Calculated properties

1. monoclinic ZrO2 in P21/c, complex formed by a F interstitial defect and a F-on-O substitution, charge -1, spin 1/2, on the O site with 3 Zr at a mean 2.09 Å, about C1 symmetry, nucleus: Zr with 6 O at 2.13 to 2.30 Å and 2 F at 2.31 to 2.52 Å, with the most spin: HSE06 (remark: hardly checked against measurements for such a metal; much of the isotropic part may be the PAW potential's error; the isotropic part is numerically unsure by about 3 MHz; the orbital term is left out, and may be large; the isotropic part lacks core polarization) principal ⁹¹Zr hyperfine value (smallest in size) 69.1 MHz, principal ⁹¹Zr hyperfine value (middle in size) 104 MHz, principal ⁹¹Zr hyperfine value (largest in size) 127 MHz
2. reaction Al(N(CH3)2)3* + ZrCpCl3* → Al(N(CH3)2)3Cl* + ZrCpCl2* on Al-terminated D023-ZrAl3(110): rev-vdW-DF2 (remark: this method missed its lab check) activation barrier from the separately adsorbed reactants 1.15 eV